DFT results

LuNi2B2C (I4/mmm), neutral B vacancy, 30-atom cell by DFT-r2SCAN -> electronic DOS in a window of about ±0.4 eV centered on the Fermi energy 0.271 states/eV per atom
LiRuGa2, (110) film, about 11 Å thick, with Si for the outermost Ga by RPBE -> electronic DOS in a window of about ±0.2 eV centered on the Fermi energy 0.447 states/eV per atom
tetragonal AlSe$_{2}$Tl (I4/mcm) by DFT-PBEsol -> formation energy -0.7 eV/atom
Pt2GeSi (P21/m), (010) surface, 3.6 Å film by DFT-PBEsol -> mean nearest-neighbour (NN) spacing 2.427 Å, z$_{max}$ − z$_{min}$ of the slab's atomic positions 2.991 Å, min. internuclear distance 2.392 Å
tetragonal Au (I4/mmm), (001) face, 5.7 Å film by MACE-MPA-0 (machine-learned potential) -> surface energy σ 1.0 J/m2 [observed: Au (Fm-3m): mean surface energy = 1.37 J/m²]
BaCeO2F2 (R3m), (11-20) surface, 4.1 Å film by HSE03 -> calculated band gap E$_{g}$ 3.6 eV
cubic FeMnPd$_{6}$ (Fm$\bar{3}$m), neutral vacancy on the Pd sublattice, 32-atom cell, from the pure elements by PET-OMat-S (machine-learned potential) -> formation enthalpy 1.6 eV
trigonal AlAs$_{6}$Ga$_{5}$ (P3m1), neutral As on the Ga site (site 3 of 5), 36-atom cell, from the pure elements by PET-OMAD-S (machine-learned potential) -> formation enthalpy 1.9 eV
orthorhombic CoSiTi (Pnma), (010) face, 5.5 Å film by DFT-PBE -> electronic DOS in a window of about ±0.2 eV centered on the Fermi energy 0.772 states/eV per atom
α-quartz GeO$_{2}$, (0001) face, 9.5 Å film by PBE0@PBE -> calculated E$_{g}$ (direct) 6.246 eV [observed: bulk GeO2 (hexagonal, quartz type, P3121): band gap = 6.6 eV]
rhombohedral CdGeP$_{2}$ (R3m), (11$\bar{2}$0) face, 8.0 Å film by DFT (LDA) -> EA 4.8 eV [observed: CdGeP2 (chalcopyrite, I-42d): electron affinity = 3.98 eV]
In2Bi (P-6m2), (11-20) surface, 5.4 Å film by DFT-PBEsol -> calculated band gap E$_{g}$ 0.0 eV